| Compound | System | Theory | Remark | Isotropic ¹¹B hyperfine coupling constant [MHz] | Dipolar hyperfine coupling T of ¹¹B (A∥ = a_iso + 2T) [MHz] |
|---|---|---|---|---|---|
| c-boron nitride | C_N–V_B center, charge 0, spin 1, about C3v symmetry, nucleus: B with 4 N at 1.53 to 1.58 Å, 1.53 Å from the atom with the most spin, mean of 3 alike | HSE06 | in a test radical the isotropic part was over 25% off the all-electron value | -8.22 | 1.19 |